Simulation summary

crystal	case	functional	net Bader charge of one zirconium atom located 4.3 Å from the centre of the defect [e]	net Bader charge of one zirconium atom located 4.7 Å from the centre of the defect [e]
baddeleyite (ZrO2)	pair made of titanium on the zirconium site and lanthanum on the zirconium site, charge state -1	DFT (r2SCAN)	2.64	2.65